DFT results

Task: estimate the rev-vdW-DF2 result for the band of the twist of CH2 bonded to two C (one mode per cell) at the reacting site after the step O-H* + O-Si(nPr)Cl2* → (O)2Si(nPr)Cl* + HCl (earlier: Si(nPr)Cl3 binds at O-H and loses Cl as HCl) on amorphous SiO2 with 4.1 OH per nm² (1.5 nm² cell) (remark: not checked against measurements; one small patch, and a learned potential made the glass; the product may have lower forms).
Answer: IR intensity per cell with the field normal to the surface 0.0 km/mol